Calculated properties

InGaZnO$_{4}$ (amorphous), O atom (bonded to 4 Zn; 2.61 Å from the defect) at an O vacancy holding one H (charge +1; as H on metal; the missing O was bonded to 1 In, 1 Ga and 2 Zn; nearest metals Ga at 2.0 Å, Zn at 2.2 Å, Zn at 2.4 Å, In at 3.0 Å and Ga at 3.1 Å) by LAK on r²SCAN geometries (remark: such values missed their lab check; a learned potential made the glass; the sign means little, as η is near 1) → quadrupole coupling C_Q of ¹⁷O 1.48 MHz